DFT results

Compound & Space group & Functional & Remark & Calculated band-gap energy [eV] & experiment \\
\hline
Sr3Ge2Si2Te & I-42m & r2SCAN+rVV10 & - & 0.9 & - \\
SrCaZn2O4 & P21/m & HSE06 & - & 3.9 & - \\
B$_4$BiO$_{12}$Sc$_2$Y & No. 1 & HSEsol & - & 5.5 & - \\
Ba2In2Se5 & Pbca & HSE06 & - & 2.4 & - \\
AlTm$_3$O$_6$ & Cmc2$_1$ & HSE06 & 4f levels left out & 6.0 & - \\
TiAlRbO$_4$ & P2$_1$/m & r2SCAN+rVV10 & - & 3.9 & - \\
TaNi$_2$Si & P6$_3$/mmc & PBEsol & - & 0.0 & - \\
Sn5O6 & P21/c & HSE06 & - & 2.5 & - \\
Al$_{15}$Cu$_{16}$TlTe$_{16}$S$_{16}$ & P1 & B3LYP & - & 1.9 & - \\
Ga2GeO5 & Pnnm & HSE06 & - & 4.5 & - \\
PdSr$_4$Se$_3$ & Cmcm & r2SCAN+rVV10 & - & 0.0 & - \\
Ra$_2$Ba$_2$O$_7$ & P4/nmm & HSE06 & - & 3.2 & - \\
Nb$_2$Hg$_2$O$_7$ & Fd$\bar{3}$m & r2SCAN+rVV10 & - & 1.0 & band gap = 1.8 eV (n-type electrode) \\
BiAsO$_3$ & P2$_1$2$_1$2$_1$ & HSE06 & - & 3.6 & - \\
GaNi$_2$ReTi$_2$ & P$\bar{3}$m1 & r2SCAN & - & 0.0 & - \\
CaGa2O4 & Fd-3m & HSE06 & - & 4.5 & - \\
Li$_3$TeF & Pm$\bar{3}$m & HSE06 & - & 3.6 & - \\
Au2MoO4 & I41/amd & HSE06 & - & 3.5 & - \\
Mo$_3$WV$_4$O$_{22}$ & P1 & HSE06 & - & 2.8 & - \\
TiAlSbO$_6$ & Pnc2 & HSE06 & - & 4.0 & - \\
zinc-blende Ge$_{0.5}$Si$_{0.5}$ & - & HSE06 & - & 1.1 & Ge0.5Si0.5 (alloy, amorphous): optical gap = 1.45 eV (film, hydrogenated a-Si,Ge:H, about 50 at.% Ge, glow discharge, Tauc plot) \\
Ba3Pt2O7 & Cc & r2SCAN & - & 0.0 & - \\
K2SnO3 & Pnma & HSE06 & - & 4.0 & - \\
Ga$_{11}$In$_{12}$Si$_2$P$_{23}$ & Cm & r2SCANh & - & 1.4 & - \\